DFT results

PBE0@PBE run on cubic double perovskite WMgBa2O6, under uniaxial strain of -3% in the [001] direction finished: theoretical VBM–CBM gap = 5.2 eV
mBJ run on SnZn2SiO6 (R3, no. 146) finished: theoretical VBM–CBM gap = 3.9 eV